First-principles data

adsorption system of HCl on hydroxylated ZrO2(-111) (monoclinic phase), 4.5 bridging OH nm^-2, coverage 0.75 per nm², reacted: split into Cl (on Zr) and H (on O), 1 Cl-H bond opened by r²SCAN+rVV10 -> shortest adsorbate–surface Cl–Zr distance 2.60 Å, shortest adsorbate–surface H–O distance 0.99 Å, length of the shortest O-H···Cl H-bond, measured from the surface H atom to the acceptor 2.14 Å